Simulation summary

According to r2SCAN+rVV10, Rb2Pr2PaSe6 (C2/m) has a Pa site magnetic moment without 4f moments of 0.96 Bohr magnetons. At the r2SCAN+U level, CaCu3Ni4O12 (Im-3) shows a CIE L* of 62, a CIE 1976 a* coordinate of 10, a CIE b* of -5 and a chroma in the CIE L*a*b* colour space of 12. According to r²SCAN, ScCu3Zn2 (P6_3/mmc) has a principal component of the electric field gradient at the scandium site of -1.40 ×10²¹ V/m², a ηQ(Sc) of 0.00, a magnitude of the Sc quadrupole coupling constant of 7.47 MHz, a highest nuclear quadrupole resonance frequency of scandium of 1.60 MHz, a principal component of the electric field gradient at the zinc site of 3.83 ×10²¹ V/m² and a ηQ(Zn) of 0.00. At the r²SCAN level, Ba3GaO5 (I4/mcm) shows a mean Bader effective charge QB of Ba of 1.56 e, a mean Bader effective charge QB of Ga of 1.81 e and a mean Bader effective charge QB of O of -1.30 e. At the r2SCAN+rVV10 shifted to the HSE06 gap level, C13H14FNO6 (P-1) shows a n∞ of 1.69, an electronic part of the relative permittivity (εel) of 2.85, a refractive index at 589 nm of 1.73, a long-wavelength birefringence of 0.190, a birefringence at 589 nm of 0.228 and an Abbe number Vd of 22. According to r2SCAN+rVV10, Cs2HgSn3S8 (P212121) has an energy separation between the two highest valence bands of 0.00 eV. According to r²SCAN, Sr2Pd3SnGe4 (P-4m2) has a NN Pd–Ge separation of 2.48 Å, a NN Sn–Ge separation of 2.74 Å and a NN Sr–Ge separation of 3.31 Å. According to r²SCAN, Pr4MgCo (F-43m) has a principal component of the electric field gradient at the magnesium site of -0.10 ×10²¹ V/m², a ηQ(Mg) of 0.16, a magnitude of the Mg quadrupole coupling constant of 0.480 MHz, a highest nuclear quadrupole resonance frequency of magnesium of 0.143 MHz, a principal component of the electric field gradient at the cobalt site of 3.93 ×10²¹ V/m² and a ηQ(Co) of 0.05.